DFT results

Compound	Symmetry	Method	Remark	Energy of mixing from Be and Ca in the P63/mmc structure [meV/atom]
orthorhombic CaBe	Pmma	PBEsol	doubtful: the cell and its end members may not have kept one structure	359.2